Simulation summary

compound & space group & method & calculated band gap [eV] \\
\hline
YTi4N6 & Cmcm, orthorhombic & DFT-HSE06 & 0.00 \\